MACE-MPA-0 (machine-learned potential) run on ordered AlP0.6Sb0.4 (C2, monoclinic) finished: formation energy = -0.41 eV per atom
GGA-PBEsol run on SrEuTi2O6 (Fm-3m) finished: density of states within about 0.4 eV of the Fermi level = 0.551 states/eV per atom, spin polarisation near the Fermi level = 67.43 %, largest spin moment on one atom = 6.467 μB
GGA-PBE run on CdCl2, neutral Cl vacancy in a sheet, 36-atom cell finished: height between the outermost atoms = 3.047 Å, mean outward shift of the defect site's first shell of neighbours = -0.022 Å, largest shift of a host atom = 0.162 Å
PW91 run on 4H-Ag (P6_3/mmc, hexagonal), (0001) surface, 16.3 Å film finished: work function = 4.39 eV; vs expt.: Ag (fcc, Fm-3m): work function = 4.26 eV